Computed values

r²SCAN gives HfTiMoAu (P4mm, #99) a plasma frequency of 4.54 eV, a rms Fermi velocity of 4.26 ×10⁵ m/s, a resistivity times mean free path of 10.8 ×10⁻¹⁶ Ω m², a lowest plasma frequency of 4.28 eV, a highest plasma frequency of 4.66 eV and a resistivity times mean free path along best axis of 10.4 ×10⁻¹⁶ Ω m².
r²SCAN gives BaSc2Pd9 (R-3m, #166) a plasma frequency of 2.88 eV, a rms Fermi velocity of 2.83 ×10⁵ m/s, a resistivity times mean free path of 18.9 ×10⁻¹⁶ Ω m², a lowest plasma frequency of 2.07 eV, a highest plasma frequency of 3.21 eV and a resistivity times mean free path along best axis of 15.9 ×10⁻¹⁶ Ω m².
r²SCAN gives BaZn3F9 (P6/mmm, #191) a plasma frequency of 1.88 eV, a rms Fermi velocity of 2.28 ×10⁵ m/s, a resistivity times mean free path of 35.4 ×10⁻¹⁶ Ω m², a lowest plasma frequency of 1.42 eV, a highest plasma frequency of 2.56 eV and a resistivity times mean free path along best axis of 19.3 ×10⁻¹⁶ Ω m².
r²SCAN predicts that Sr2NiIrAl4 (Amm2, #38) has a plasma frequency of 3.75 eV, a rms Fermi velocity of 4.86 ×10⁵ m/s, a resistivity times mean free path of 18.4 ×10⁻¹⁶ Ω m², a lowest plasma frequency of 2.66 eV, a highest plasma frequency of 4.63 eV and a resistivity times mean free path along best axis of 12.6 ×10⁻¹⁶ Ω m².